Calculated properties

formula  space group  case  functional  remark  surface energy per unit area [J m⁻²]  expt.
GeSiCSn  P3m1, no. 156  (11-20) slab, 7.5 Å film  PET-OMat-S (machine-learned potential)  -  0.79  -
CaAl2Si2  P-3m1, no. 164  (11-20) slab, 8.3 Å film  MACE-MPA-0 (machine-learned potential)  -  0.94  -
bcc In  -  (0 0 1) slab, 5.7 Å film  PET-MAD-S 1.6 (machine-learned potential)  -  0.47  In (I4/mmm): mean surface energy = 0.63 J/m² (generally measured just below melting point)
β-Ag2Te  P21/c  (010) surface, 4.4 Å film  DFT-r2SCAN  doubtful: it includes the strain energy of another functional's geometry  0.29  -
FeCu  P4/mmm, no. 123  (1 1 0) slab, 3.5 Å film  RPBE  doubtful: it includes the strain energy of another functional's geometry  1.53  -
Si2C3  C2/m, no. 12  (0 0 1) slab, 16.9 Å film  DFT-PBEsol  -  1.18  -
NaAgO  I4/mmm, no. 139  (1 1 0) slab, 6.6 Å film  PBE+D3  doubtful: it includes the strain energy of another functional's geometry  0.58  -
HfZr2TiN2  Amm2, no. 38  (0 1 0) slab, 15.4 Å film  vdW-DF-C09  doubtful: it includes the strain energy of another functional's geometry  2.74  -
wurtzite ZnSe  P6_3mc, no. 186  (10-10) slab, 3.5 Å film  DFT-PBE  -  0.22  ZnSe (F-43m): surface energy = 0.6 J/m² ((110) face, fracture energy, fracture experiments)
Zn2SSe  R3m, no. 160  (11-20) slab, 3.9 Å film  DFT-PBEsol  -  0.37  -
HfSnO4  Cmmm, no. 65  (1 0 0) slab, 6.8 Å film  DFT-PBE  -  0.74  -
WZ InP  -  (10-10) slab, 7.1 Å film  DFT (LDA)  -  0.68  InP (F-43m): surface energy = 0.86 J/m² ((110) face, fracture surface energy)
VCo2NiSi2  Pmn2_1, no. 31  (1 0 0) slab, 7.3 Å film  rVV10  doubtful: it includes the strain energy of another functional's geometry  2.38  -
SnSiO4  C222_1, no. 20  (1 1 0) slab, 15.8 Å film  SevenNet-0 (machine-learned potential)  -  0.50  -
CuO  P4_2/mmc, no. 131  (1 0 1) slab, 5.0 Å film  DFT-PBEsol  -  0.60  -
Rh  Fm-3m, no. 225  (0 0 1) slab, 15.2 Å film  MEAM (force field)  -  2.91  -
NiCuAl2  P4/mmm  (110) surface, 8.2 Å film  PET-OMat-S (machine-learned potential)  -  1.26  -
InGaSb2  P3m1, no. 156  (11-20) slab, 6.8 Å film  PBEsol+D3  doubtful: it includes the strain energy of another functional's geometry  0.56  -
VW2Si6  Fmmm, no. 69  (0 0 1) slab, 6.8 Å film  WC  doubtful: it includes the strain energy of another functional's geometry  2.55  -
rutile HfO2  -  (1 1 0) slab, 10.1 Å film  SevenNet-0 (machine-learned potential)  -  1.11  -
RhPtAl2  P4/mmm, no. 123  (1 1 0) slab, 8.8 Å film  PET-OMAD-S (machine-learned potential)  -  1.29  -
orthorhombic IrSi  -  (1 0 0) slab, 5.5 Å film  PET-MAD-S 1.6 (machine-learned potential)  -  2.68  -
Al2NP  P3m1, no. 156  (11-20) slab, 3.5 Å film  PET-OMat-S (machine-learned potential)  -  0.35  -
hcp Al  -  (10-10) slab, 19.7 Å film  MS2  doubtful: it includes the strain energy of another functional's geometry  0.96  Al (fcc, Fm-3m): mean surface energy = 1.14 J/m²